Crystal & Symmetry & Case & Method & Remark & Binding energy of the complex for Mg$_\text{Hf}^{×}$ + N$_\text{O}^{•••}$ -> (Mg$_\text{Hf}$-N$_\text{O}$)$^{•••}$ (positive if bound) [eV] \\
\hline
monoclinic HfO2 & P21/c & Mg on Hf's site next to N on O's site & HSE06 & Mg_Hf–N_O(+3) has rearranged away from the named sites; the host may rearrange around N_O(+3) & 3.32 \\